Calculated properties

With r2SCAN+U, we obtain for NaFe(SO4)F·2H2O (P21/m) a logarithmic volume derivative of the magnetic moment of 0.01 and a bulk modulus B of 42.4 GPa.